First-principles data

At the hybrid DFT (HSE06) level, interstitial fluorine in A-type La₂O₃ (remark: the guest may have taken a host atom's site) shows a distance from the F atom to its nearest neighbour, O (charge +3) of 2.46 Å, a distance from the F atom to its nearest neighbour, O (charge +2) of 2.47 Å and a distance from the F atom to its nearest neighbour, La (charge +1) of 2.45 Å.